Simulation summary

KMnCl3 [Pm-3m], at 4 GPa
functional: r2SCAN
net magnetic moment μ: 0.0 μB per atom

GeIr3Ni2Si4 [Amm2]
functional: PBEsol
volume per atom: 14 Å3/atom

KAgH3 [I4/mmm]
functional: r2SCAN
remark: doubtful
average distance from the Ag site to its first coordination shell: 1.707 Å

HgPb2SSe2 [I4mm]
functional: HSE06
remark: doubtful: it includes the strain energy of another functional's geometry
enthalpy of formation: -0.4 eV/atom

As2K4LiRb [R-3m]
functional: MACE-MPA-0 (machine-learned potential)
lowest zone-centre optic mode frequency (negative when imaginary): 46.08 1/cm

BaFLuTe2 [P4/mmm]
functional: LDA
G_H: 32.67 GPa
polycrystalline Young's modulus (Hill): 82.48 GPa
single-crystal elastic constant C11: 122.4 GPa
single-crystal elastic constant C12: 26.77 GPa
single-crystal elastic constant C13: 15.91 GPa

C6H2Br2N2O [P212121], under 1 GPa
functional: HSE12s
computed band gap: 2.6 eV

rutile O2V [P42/mnm], shear strain of +2.25% between the [110] and [001] directions
functional: PBEsol+SOC
net magnetic moment μ: 0.3 μB per atom